Calculations on CaAu₅ in F4̄3m with PBEsol yield a V/N of 19.2 Å3/atom.
Calculations on Mg₂Pt₃As in R3̄m with SevenNet-0 (machine-learned potential) yield a lowest optical phonon frequency at Γ (imaginary shown as negative) of -26.99 1/cm.
With PBEsol, we obtain for WTi₂MoC₄ in R3m a lowest optical phonon frequency at Γ (imaginary shown as negative) of 80.14 1/cm.
With r2SCAN, we obtain for MgZr₂Rh in P4mm (uniaxial strain ε = +0.5% along [110]) a V/N of 19.7 Å3/atom.
With HSE06, we obtain for Pd₃Si₂ in R3̄m (-2.4% (0001) biaxial strain) a calculated energy band gap of 0.00 eV.
With OFR2, we obtain for TaNbGe in Fmmm (uniaxial strain ε = +2% along [001]) a near-Fermi-level density of states (DOS, window half-width ≈ 0.2 eV) of 0.682 states/eV per atom, an energy relative to the unstrained structure of 4.728 meV/atom and a uniaxial stress (tension positive) of 4.864 GPa.
Calculations on Mg4NiTl in I422 with r2SCAN yield a near-Fermi-level density of states (DOS, window half-width ≈ 0.2 eV) of 0.373 states/eV per atom.
Calculations on K₂Na₂ZrS₃Se in Cm with PET-OMat-S (machine-learned potential) yield a lowest optical phonon frequency at Γ (imaginary shown as negative) of 54.11 1/cm.